First-principles data

Calculations on the reaction P=O + H2O → P(OH)-OH of one molecule with one P=O bond in PSG with a cation fraction P/(P + Si) of 1/9 (model Si32P4O74) (at one 1.45 Å bond picked as typical, with the attacked P bonded to O at 1.45, O at 1.55, O at 1.55 and O at 1.59 Å, and the double bond's O to 1 P, with the molecule beside it, before it reacts) with r2SCAN+rVV10 (remark: the glass is a bond-switching model) yield a distance from the attacked P to the double bond's O of 1.45 Å, a P(attacked)–O(molecule) distance of 3.58 Å, a distance between the O of the molecule and the transferred H of 0.98 Å and a distance from the double bond's O to the transferred H of 4.42 Å.